r2SCAN+D3(BJ)-ATM run on rhombohedral In3Al4Sb7 (space group R3m, rhombohedral) finished: ΔE_f = -0.21 eV atom⁻¹